First-principles data

1. Pb2SnMgTeS3 in P-1: DFT (PBEsol) (remark: doubtful: the cell and its end members may not have kept one structure) mixing energy relative to Pb₂SnMgTe₄ and Pb₂SnMgS₄ in the C2/m structure 47.37 meV per atom